{"compound": "isolated O adatom on Nb(110)", "method": "r2SCAN+rVV10", "shortest distance to an Nb atom at the most stable adsorption site [Å]": 2.02, "height above the topmost atom of the clean surface at the most stable adsorption site [Å]": 1.14, "Bader partial charge at the energetically preferred site [e]": -1.24, "Hirshfeld spin moment (absolute value) of the adsorbed atom at its global-minimum adsorption site [μB]": 0.00}